First-principles data

| compound | system | theory | remark | result |
|---|---|---|---|---|
| the reaction CH3OH* → CH2OH* + H* on Ru(0001) precovered with 1.3 hfac per nm² | 1.59 nm² cell, hfac: hexafluoroacetylacetonate | r2SCAN+rVV10//rev-vdW-DF2 | the same calculation in rev-vdW-DF2 missed its lab check on clean surfaces' barriers | energy barrier for the surface reaction from the adsorbed initial state 0.76 eV; Ea,rev (from separately adsorbed products) 1.01 eV |
| (CH3)3CNH2* → CH3C(CH2)(CH3)NH2* + H* on Ir(111) at a MeCp precoverage of 1.9 nm⁻² | periodic surface cell of 1.61 square nanometres | rev-vdW-DF2 | this method missed its lab check on clean surfaces' barriers | energy barrier for the surface reaction from the adsorbed initial state 0.88 eV |
| the reaction CH4* → CH3* + H* on Al/Ir-terminated IrAl(110) precovered with 7.8 CH3 per nm² | 1.02 nm² cell | optB88-vdW//rev-vdW-DF2 | the same calculation in rev-vdW-DF2 missed its lab check on clean surfaces' barriers; the barrier may be too high, as the path starts above the reactants' lowest state | energy barrier for the surface reaction from the adsorbed initial state 2.10 eV; Ea,rev (from separately adsorbed products) 0.64 eV; transition-state energy relative to the gas-phase reactant 1.94 eV; coverage-induced shift of the transition-state energy from its clean-surface value, both relative to the gas phase 1.33 eV |
| the reaction SiHCl3* → SiCl3* + H* on Si-terminated NbSi2(10-12) precovered with 16.3 F per nm² | 1.53 nm² cell | optB88-vdW//rev-vdW-DF2 | the same calculation in rev-vdW-DF2 missed its lab check on clean surfaces' barriers; the surface itself rearranges; the layer has a lower arrangement that the search missed; the barrier may be too high, as the path starts above the reactants' lowest state; the layer rearranges into a higher form than its reference, and a lower one may exist; may include a further rebuilding of the surface | energy barrier for the surface reaction from the adsorbed initial state 3.57 eV |
| Mo(NH)(PF3)4* → Mo(NH)(PF3)3* + PF3* on the Mo/N-terminated β-Mo2N(001) surface | - | r2SCAN+rVV10//rev-vdW-DF2 | the same calculation in rev-vdW-DF2 missed its lab check; a bond is so stretched that an adsorbate may be little more than its pieces; further bonds break past the saddle | energy barrier for the surface reaction from the adsorbed initial state 0.03 eV |
| elementary step CH2C(C)CH* → CH2CC* + CH* over Al/Cu-terminated η2-CuAl(001) with lattice axes ordered b < c < a | - | RPBE//rev-vdW-DF2 | - | energy barrier for the surface reaction from the adsorbed initial state 1.53 eV |
| the reaction CH2CF2* → CHCF2* + H* on Rh(100) | - | r2SCAN+rVV10//rev-vdW-DF2 | the same calculation in rev-vdW-DF2 missed its lab check | energy barrier for the surface reaction from the adsorbed initial state 0.45 eV; transition-state energy relative to the gas-phase reactant -1.24 eV |
| breakdown of CH2C(CH)CH2 already adsorbed on Hf/N-terminated HfN(100) into CH2CCH* and CH2* | - | optB88-vdW//rev-vdW-DF2 | the same calculation in rev-vdW-DF2 missed its lab check | energy barrier for the surface reaction from the adsorbed initial state 1.65 eV |